First-principles data

With B2GP-PLYP-D3(BJ)//ωB97X-D3(BJ), we obtain for gaseous ZrF4(PH3) (name: tetrafluoro(phosphine)zirconium) (remark: not checked against measurements) a vertical IE of 11.58 eV, an adiabatic ionization energy (cation is a weakly bound complex of fragments) of 9.69 eV, an electron affinity E(optimized neutral) − E(optimized anion) of 0.28 eV and an E(neutral) − E(anion) at the anion's equilibrium geometry of 1.21 eV.
With CCSD(T)//ωB97X-D3(BJ), we obtain for gaseous MoH2Cl3 (name: trichlorodihydridomolybdenum) (remark: not checked against measurements) a vertical IE of 8.93 eV, an adiabatic IP (cation undergoes rearrangement) of 8.47 eV, a vertical electron affinity of 1.95 eV, an electron affinity E(optimized neutral) − E(optimized anion) of 2.65 eV and an E(neutral) − E(anion) at the anion's equilibrium geometry of 3.31 eV.